| crystal | system | theory | max. bond angle Cl-Ru-O [degrees] |
|---|---|---|---|
| gaseous RuCl3(OH) | name: trichloro(hydroxo)ruthenium | ωB97X-D3(BJ) | 118 |